DFT results

Ag2HgGeSSe3 (Cm) by hybrid DFT (HSE06) → a 8.211 angstrom, b 8.304 angstrom, c-axis length 7.301 angstrom, theoretical density 6.088 g/cm^3, average nearest-neighbor distance 2.417 angstrom, conventional unit cell angle β 123.8 deg
Hf2CrN3 (Immm), (010) surface, 8.9 Å film by hybrid DFT (HSE06) → D(E) averaged from about 0.2 eV below to about 0.2 eV above E_F 0.109 states/eV per atom, spin polarisation near the Fermi level -2.54 %, maximum local spin moment 3.286 μB
magnesium tin indium selenide MgSnIn4Se8 (R3m), neutral Sn_{Se} (next to 3 In and 1 Mg), 28-atom host supercell by DFT (PBEsol) → D(E) averaged from about 0.4 eV below to about 0.4 eV above E_F 0.296 states/eV per atom
magnesium molybdenum nitride Mg3MoN3 (Cmcm), (001) slab, film thickness 8.9 Å by DFT (PBEsol) → surface energy σ 1.00 J/m^2
vanadium iridium cobalt silicide V2IrCoSi2 (Pm) by r2SCAN0 → calculated widest gap in the density of states around E_F 2.070 eV, calculated energy of the lowest unoccupied state relative to the highest occupied state 2.070 eV
intermetallic TiNb2V (F-43m) by SevenNet-0 (machine-learned potential) (remark: without LO-TO splitting) → highest Γ-point phonon frequency 135 1/cm
CoNiCuAl (F-43m) by TM → D(E) averaged from about 0.4 eV below to about 0.4 eV above E_F 0.896 states/eV per atom
barium palladium copper antimonide Ba2PdCu3Sb4 (P-4m2) by r2SCAN+SOC (remark: doubtful) → D(E) averaged from about 0.4 eV below to about 0.4 eV above E_F 0.371 states/eV per atom